DFT results

Q: What does SevenNet-l3i5 (machine-learned potential) give for Fe4Co4PtNi (Amm2) (-3% uniaxial strain along [001])?
A: The E(ε) − E(0) is 3.365 meV per atom and the tension-positive uniaxial stress is -3.136 GPa.

Q: What does TASK give for ordered Mg0.25Cd0.25Hg0.5Te (P3m1)?
A: The harmonic mean of the directional hole effective masses is 0.169 m0.

Q: What does HSE06 give for PtSnTi2S8 (P3m1) (-2.4% biaxial strain in the (0001) plane, other dimensions held)?
A: The calculated minimum vertical band gap is 1.226 eV.

Task: estimate the HSE06 result for ZnPbSSe (R3m).
Answer: cell volume per atom 28.2 Å3/atom

Q: What does r2SCAN give for NiPdCs2H6 (P-3m1)?
A: The cell volume per atom is 16.8 Å3/atom.

Task: estimate the TASK result for ordered MgP0.5Sb1.5 (Cmc21).
Answer: calculated E_gap 0.71 eV

Q: What does HISS give for Cr2SrO5 (P21/m)?
A: The maximum spin magnetic moment on a single atom is 1.643 μB.

Task: estimate the HSE06 result for HgZn4S5 (I-4).
Answer: average electron effective mass 0.18 m0

Task: estimate the r2SCAN-L result for SnIn2Ni6Sb (P-6m2).
Answer: calculated E_gap 0.00 eV

Q: What does PBEsol+SOC give for Mn3LiC (Pm-3m)?
A: The magnetization M is 1.20 μ_B/atom.

Q: What does LDA give for TiCaO3 (P4/mbm)?
A: The calculated E_gap is 1.93 eV.
Experimentally, TiCaO3 (Pnma) has a band gap of 3.5 eV (powder).

Task: estimate the MACE-MPA-0 (machine-learned potential) result for Al5W2Ti (P4/mmm).
Answer: ΔEf -0.21 eV per atom

Task: estimate the SevenNet-l3i5 (machine-learned potential) result for Ni7V (P-6m2).
Answer: Voigt–Reuss–Hill shear modulus 69.95 GPa, VRH-averaged elastic modulus E 190.4 GPa, elastic stiffness c11 339.1 GPa, elastic stiffness c12 200.0 GPa, elastic stiffness c13 159.3 GPa and elastic stiffness c33 345.1 GPa

Task: estimate the LDA result for Al2ScLaO6 (P4/mmm).
Answer: harmonic mean of the directional hole effective masses 0.743 m0

Task: estimate the HSE06+D3(BJ) result for WTaSSe3 (C2/m).
Answer: calculated E_gap 0.00 eV

Q: What does LDA give for Ga7PAs4Sb2 (R3m)?
A: The cell volume per atom is 23.4 Å3/atom.

Task: estimate the LDA result for InRh2Pu2 (P4/mbm).
Answer: magnetization M 1.90 μ_B/atom

Q: What does PBE0-1/3 give for CdAl4P4S (R3m)?
A: The calculated minimum vertical band gap is 4.539 eV.

Q: What does HSE06 give for TaZr4C4 (I4/m) (remark: doubtful: it includes the strain energy of another functional's geometry)?
A: The ΔEf is -0.89 eV per atom.

Task: estimate the r2SCAN result for Cr3C2 (Pnma) (at 4.5 GPa).
Answer: lattice parameter along the a axis 5.415 Å, b-axis lattice constant 2.776 Å, lattice constant c 11.33 Å, theoretical density 7.020 g/cm³, mean nearest-neighbour (NN) spacing 1.995 Å and shortest bond length from Cr to its first coordination sphere 1.980 Å
When Cr3C2 (oP20, Pnma) is measured, a = 5.53 Å (on the paper's own axes). When Cr3C2 (orthorhombic, Pnma) at ambient pressure is measured, the density is 6.68 g/cm³ (theoretical density).

Task: estimate the LDA result for Bi2BaO4 (R-3m).
Answer: calculated E_gap 2.40 eV

Q: What does r2SCAN give for ordered MgNi5As1.5P0.5 (C2) (+1.5% biaxial strain in the (010) plane)?
A: The lattice parameter along the a axis is 7.561 Å, the b-axis lattice constant is 8.813 Å, the lattice constant c is 7.113 Å, the theoretical density is 7.080 g/cm³, the mean nearest-neighbour (NN) spacing is 2.303 Å and the shortest bond length from Ni to its first coordination sphere is 2.178 Å.

Q: What does HSE06+D3 give for Bi4As2O3 (P-3m1)?
A: The cell volume per atom is 20.6 Å3/atom.

Task: estimate the r2SCAN+rVV10 result for CoTaSi (F-43m).
Answer: average electron effective mass 1.48 m0